{"formula": "In5GaTe2Se4", "case": "sheet", "xc": "DFT-PBEsol", "remark": "doubtful", "E_vac − E_VBM [eV]": 5.54}
{"formula": "SnCdSe2", "case": "sheet", "xc": "DFT-PBE", "remark": "doubtful", "E_vac − E_VBM [eV]": 5.22}